Calculated properties

hybrid DFT (HSE06) predicts that Cᵢ in melt-quenched amorphous TeO₂ (remark: this method failed its lab check; a learned potential made the glass) has a std. dev. of the +3/+2 charge transition level (above VBM, over sites) of 0.26 eV and a std. dev. of the +4/+2 charge transition level (above VBM, over sites) of 0.15 eV.